DFT results

PbBa$_{4}$SeI$_{2}$ (space group P2/m), -4.5% biaxial strain in the (001) plane, other dimensions held / r2SCAN / reflectance at 589 nm 22.81 % / refractive index at 589 nm 2.400 / extinction coefficient at 589 nm 0.937 / refractive index at 193 nm 1.914 / extinction coefficient at 193 nm 1.357
Au (space group Fm$\bar{3}$m), -1.5% biaxial strain in the (111) plane / MVS / reflectance at 589 nm 92.80 % / refractive index at 589 nm 0.215 / extinction coefficient at 589 nm 3.234 / refractive index at 193 nm 1.351 / extinction coefficient at 193 nm 1.212 [observed: unstrained Au (fcc, Fm-3m): refractive index = 0.179 (at 1000 nm)]
SrO (space group P6$_{3}$/mmc), -2% biaxial strain in the (11-20) plane / SCAN / reflectance at 589 nm 10.92 % / refractive index at 589 nm 1.987 / extinction coefficient at 589 nm 0.000 / refractive index at 193 nm 1.880 / extinction coefficient at 193 nm 1.118 [observed: unstrained SrO (Fm-3m): refractive index = 1.87 (average index)]
ZrHf$_{2}$Pb$_{2}$O$_{8}$ (space group C2/m), at 20 GPa / HSE06+BSE / reflectance at 589 nm 17.18 % / refractive index at 589 nm 2.416
Mo$_{6}$WNb (space group P4/mmm) / rSCAN / reflectance at 589 nm 57.95 % / refractive index at 589 nm 3.890 / extinction coefficient at 589 nm 3.619 / refractive index at 193 nm 0.901 / extinction coefficient at 193 nm 3.250
In$_{5}$NiMn$_{4}$ (space group P4/mmm) / r2SCAN / reflectance at 589 nm 55.62 % / refractive index at 589 nm 2.469 / extinction coefficient at 589 nm 3.197 / refractive index at 193 nm 1.042 / extinction coefficient at 193 nm 2.352
rutile-type RuO$_{2}$ / TPSS / reflectance at 589 nm 47.62 % / refractive index at 589 nm 0.594 / extinction coefficient at 589 nm 1.412 / refractive index at 193 nm 2.240 / extinction coefficient at 193 nm 1.248
Hg2Cd2S3Te (space group P4mm) / LDA / reflectance at 589 nm 34.31 % / refractive index at 589 nm 3.333 / extinction coefficient at 589 nm 1.233 / refractive index at 193 nm 1.635 / extinction coefficient at 193 nm 1.703
InCu$_{2}$AgCo$_{2}$ (space group P$\bar{6}$m2) / PBEsol / reflectance at 589 nm 55.16 % / refractive index at 589 nm 2.197 / extinction coefficient at 589 nm 3.062 / refractive index at 193 nm 1.216 / extinction coefficient at 193 nm 1.998
Ge (space group P43212), +3% biaxial strain in the (100) plane, other dimensions held / HSE06 / reflectance at 589 nm 55.19 % / refractive index at 589 nm 5.718 / extinction coefficient at 589 nm 2.431 / refractive index at 193 nm 1.002 / extinction coefficient at 193 nm 2.562 [observed: unstrained Ge (diamond, Fd-3m): refractive index = 4.1016 (single crystal, at 2058.1 nm, 300 K)]
Al$_{6}$In$_{2}$Sb$_{5}$As$_{3}$ (space group P3m1), -0.5% biaxial strain in the (0001) plane / PBEsol / reflectance at 589 nm 40.15 % / refractive index at 589 nm 4.405 / extinction coefficient at 589 nm 0.473 / refractive index at 193 nm 0.913 / extinction coefficient at 193 nm 2.305
D019 Ti3In (space group P63/mmc) / MS1 / reflectance at 589 nm 50.47 % / refractive index at 589 nm 2.951 / extinction coefficient at 589 nm 2.867 / refractive index at 193 nm 1.880 / extinction coefficient at 193 nm 2.385
Al$_{3}$In$_{3}$PSb$_{5}$ (space group Pmm2), on the lattice of In3Ga3PSb5 / r2SCAN / reflectance at 589 nm 65.75 % / refractive index at 589 nm 3.534 / extinction coefficient at 589 nm 4.552 / extinction coefficient at 193 nm 2.300
Hg$_{3}$MgSe$_{2}$Te$_{2}$ (space group Cmm2), on the lattice of MgCd3Se2Te2 / HSE06 / reflectance at 589 nm 29.25 % / refractive index at 589 nm 3.299 / refractive index at 193 nm 2.150 / extinction coefficient at 193 nm 1.534
HfTi3Bi2P2 (space group P3m1) / r²SCAN+rVV10 / reflectance at 589 nm 46.17 % / refractive index at 589 nm 3.316 / extinction coefficient at 589 nm 2.452 / refractive index at 193 nm 1.573 / extinction coefficient at 193 nm 2.261
Sn$_{2}$InPd$_{9}$ (space group P4/mmm) / PBEsol / reflectance at 589 nm 69.76 % / refractive index at 589 nm 2.863 / extinction coefficient at 589 nm 4.790 / extinction coefficient at 193 nm 1.655